Compound & Symmetry & System & Method & Result & measured \\
\hline
rhombohedral SnSi$_5$C$_6$ & R3 & N$_{\mathrm{C}}$ (site 2 of 4), 1 in 24 & DFT-r2SCAN & length of lattice vector a 5.465 Å; unit-cell parameter c 15.52 Å; mean dopant-site bond length (CN = 4) 1.955 Å; volumetric strain based on volume per atom -0.161 % & - \\
Ti3RuCu2 & P4/mmm & - & DFT-r2SCAN & length of lattice vector a 3.073 Å; unit-cell parameter c 9.134 Å & - \\
SrPt3Si2 & P6/mmm & Sb substituting for Si, 8.33% Sb & DFT-r2SCAN & length of lattice vector a 5.764 Å; unit-cell parameter c 3.770 Å; mean dopant-site bond length (CN = 6) 2.717 Å; volumetric strain based on volume per atom 3.153 % & - \\
orthorhombic Al$_2$InAs$_3$ & Cmc2$_1$ & - & DFT-HSE06 & length of lattice vector a 12.31 Å; unit-cell edge length b 7.109 Å; unit-cell parameter c 6.741 Å; ρ 4.433 g/cm3; mean nearest-neighbour (NN) spacing 2.486 Å; shortest interatomic distance 2.454 Å & - \\
tetragonal Ni$_4$LaGe$_2$ & I4/mcm & - & DFT-PBEsol & length of lattice vector a 7.358 Å; unit-cell parameter c 7.434 Å & - \\
ZrTe2 & C2/m & - & DFT-PBEsol & length of lattice vector a 11.04 Å; unit-cell edge length b 3.861 Å; unit-cell parameter c 8.386 Å; ρ 7.468 g/cm3; mean nearest-neighbour (NN) spacing 2.917 Å; β (conventional cell) 120.5 deg & ZrTe2 (P-3m1): density = 6.38 g/cm³ \\
rhombohedral Rh$_3$Mg$_3$Ge & R$\bar{3}$m & - & DFT-r2SCAN & length of lattice vector a 8.457 Å; unit-cell parameter c 5.410 Å & - \\
trigonal PuRb$_2$Cl$_6$ & P$\bar{3}$m1 & - & DFT-PBEsol & length of lattice vector a 7.233 Å; unit-cell parameter c 5.883 Å & - \\
Sn2O3 & - & Sb substituting for Sn (6-fold site) in a sheet, 1 in 12 & DFT-r2SCAN & length of lattice vector a 3.243 Å; unit-cell edge length b 14.93 Å; distance between the outermost atomic planes 5.005 Å; mean dopant-site bond length (CN = 6) 2.133 Å; relative change in area per atom 0.667 % & - \\
Mn2Fe5Ni7 & P4/mmm & Ag substituting for Ni (site 2 of 4), 14.3% Ag & DFT-PBEsol & length of lattice vector a 2.490 Å; unit-cell parameter c 25.30 Å; mean dopant-site bond length (CN = 12) 2.685 Å; volumetric strain based on volume per atom 4.917 % & - \\
1T-VSe2 & P-3m1 & La substituting for V, 1 in 9 & r²SCAN+D3(BJ) & length of lattice vector a 3.540 Å; unit-cell parameter c 5.934 Å; mean dopant-site bond length (CN = 6) 2.874 Å; volumetric strain based on volume per atom 5.804 % & - \\
hexagonal MoP & - & Zn$_{\mathrm{Mo}}$, 1 in 27 & DFT-r2SCAN & length of lattice vector a 3.244 Å; unit-cell parameter c 3.181 Å; mean dopant-site bond length (CN = 6) 2.518 Å; volumetric strain based on volume per atom 0.514 % & - \\
orthorhombic SiGe & Cmc2$_1$ & Bi$_{\mathrm{Ge}}$ (next to 3 Ge and 1 Si), 1 in 18 & DFT-r2SCAN & length of lattice vector a 3.959 Å; unit-cell edge length b 11.01 Å; unit-cell parameter c 12.87 Å; mean dopant-site bond length (CN = 4) 2.712 Å; volumetric strain based on volume per atom 1.776 % & - \\
ScMnGe & P4/nmm & Re substituting for Mn, 1 in 8 & DFT-PBEsol & length of lattice vector a 3.777 Å; unit-cell parameter c 6.791 Å; mean dopant-site bond length (CN = 12) 2.726 Å; volumetric strain based on volume per atom 0.603 % & - \\
Hf2ZrW3C6 & C2/m & - & DFT-r2SCAN & length of lattice vector a 16.48 Å; unit-cell edge length b 3.173 Å; unit-cell parameter c 5.513 Å & - \\
ZrRuSb & F-43m & Pb substituting for Sb, 25% Pb & DFT-r2SCAN & length of lattice vector a 6.343 Å; mean dopant-site bond length (CN = 4) 2.792 Å; volumetric strain based on volume per atom 1.351 % & - \\